First-principles data

formula	symmetry	functional	remark	B_0 [GPa]
ScIn₂Al₂N₅	Cm, monoclinic	hybrid DFT (HSE06)	-	168
Ag₅F₃Br₂	C2/m, monoclinic	DFT (r2SCAN)	-	48
In₂Al₃Ga₃P₆Sb₂	Cm, monoclinic	PET-OMAD-S (machine-learned potential)	-	67
La3Zn2	I4/mmm	DFT (PBEsol)	-	37
CsKMgPb	P2₁/m, monoclinic	DFT (PBEsol)	-	11
Ru₆Pt	R3̄m, rhombohedral	PET-OMAD-S (machine-learned potential)	-	315
AgHg₂GaS₄	I4̄2m, tetragonal	DFT (r2SCAN)	-	63
Fr₂NiCl₆	Fm3̄m, cubic	PET-MAD-S 1.6 (machine-learned potential)	-	24
InGa₄As₂Sb₃	R3m, rhombohedral	PET-MAD-S 1.6 (machine-learned potential)	-	53
Cd₂Zn₂S₃Se	Fmm2, orthorhombic	DFT (PBEsol)	-	66
TaNb₃Cr₄B₈	Cm, monoclinic	MACE-MPA-0 (machine-learned potential)	-	281
InGa₄Te₇	Pmn2₁, orthorhombic	PET-OMat-S (machine-learned potential)	-	12
WRh₄Pt₄	I4/mmm, tetragonal	DFT (PBEsol)	-	303
YLu₃S₄Te₂	C2, monoclinic	DFT (PBEsol)	doubtful: it relaxed to a cell whose proportions differ from the given one's by over 8%	50
InGa₅TeSe₅	Cm, monoclinic	rVV10	-	29
InGa₃N₂As₂	R3m, rhombohedral	DFT (PBEsol)	-	88
Rb₃Na₂AuSb₂	R3̄m, rhombohedral	PET-MAD-S 1.6 (machine-learned potential)	-	19
ZrNi₆Si₄	P6̄m2, hexagonal	hybrid DFT (HSE06)	-	204
Hf3ZrS2Se6	Pm	PET-MAD-S 1.6+D3(BJ) (machine-learned potential)	-	34
CaCr₂B₆	Immm, orthorhombic	DFT (PBEsol)	-	223
Ti₆CN₂	P4₂/mnm, tetragonal	PET-MAD-S 1.6 (machine-learned potential)	-	194
MnNi₅	P6̄2m, hexagonal	PET-OMat-S (machine-learned potential)	-	108
magnesium selenate (MgSeO₄)	I4̄, tetragonal	MACE-MPA-0 (machine-learned potential)	-	14
Nb₆Cu₇	R3̄m, rhombohedral	DFT (PBEsol)	-	186